DFT (PBEsol) predicts that double perovskite Ba$_2$MnReO$_6$ has an electron-phonon mass enhancement parameter λ of minority-spin carriers of 0.55 and a λ$_{tr}$ (minority spin) of 0.60.
r2SCAN meta-GGA gives AlTaO$_4$ (aluminum tantalate) [P2$_1$/c, No. 14] an Al rms displacement from equilibrium along a, ⟨u_a²⟩^(1/2), at 298 K of 0.061 angstrom, a root mean square displacement (RMSD) of Al along the crystallographic b axis at 298 K of 0.070 angstrom, an rms thermal displacement of Al atoms parallel to c at 298 K of 0.070 angstrom, a Ta rms displacement from equilibrium along a, ⟨u_a²⟩^(1/2), at 298 K of 0.059 angstrom, a root mean square displacement (RMSD) of Ta along the crystallographic b axis at 298 K of 0.063 angstrom and an rms thermal displacement of Ta atoms parallel to c at 298 K of 0.064 angstrom.